Computed values

formula & space group & system & functional & remark & E$_{bind}$ (> 0 attractive, < 0 repulsive) [eV] \\
\hline
Cu & Fm-3m & substitutional Al-Ru pair (both on Cu sites), supercell of 108 sites, pair distance 4.41 Å, ideal sites 4.37 Å apart, 2 shared host neighbours & r²SCAN & this method missed its lab check on indium's pairs in Cu and Ag & 0.055 \\